crystal & space group & system & theory & result \\
\hline
ScNbNi$_{2}$Pb$_{2}$ & R3m & temperature: 300, mass of: Pb, mass: 118.7 & Boltzmann equation in r2SCAN, with Pb's mass set to 118.7 & average lattice thermal conductivity at 300 K (BTE, r2SCAN) with the atomic mass of one element changed 9.10 W/(m·K); largest principal value of the r2SCAN BTE lattice thermal conductivity tensor at 300 K with the mass of one element artificially altered 9.41 W/(m·K); κ$_{lat}$ along the lowest-conductivity axis (T = 300 K, BTE, r²SCAN, mass of one atomic species changed) 8.48 W/(m·K); r2SCAN-BTE phonon thermal conductivity anisotropy factor (highest/lowest direction) at 300 K after changing the atomic mass of one element 1.11; r2SCAN BTE isotope-pure κ$_{ph}$ at T = 300 K, averaged over directions, with one element assigned a different mass 9.17 W/(m·K); mean phonon Γ/ω at 300 K (r2SCAN BTE, atomic mass of one species altered) 0.78 % \\
MnIrCl6 & C2 & (001) surface & r2SCAN & vacuum work function 6.63 eV \\